Simulation summary

r²SCAN molecular dynamics gives the recoil ejection of HfF2 from the surface of m-HfO₂(1̄11) surface, modified from bare by replacing O with 2 F (10.7 nm⁻²) (kick along the outward normal to the group HfF2 as a whole, which has 4 Hf-F bonds to the surface and whose Hf lies 1.63 Å below the highest atom, 1.31 nm² cell at 0 K) (remark: not checked against measurements) an outward E_kin of HfF₄ after escape (estimate for 12.03 eV recoil) of 4.29 eV, an outward E_kin of HfF₄ after escape (estimate for 12.69 eV recoil) of 5.02 eV, an outward E_kin of HfF₄ after escape (estimate for 13.39 eV recoil) of 5.74 eV and an outward E_kin of HfF₄ after escape (estimate for 22.31 eV recoil) of 13.18 eV.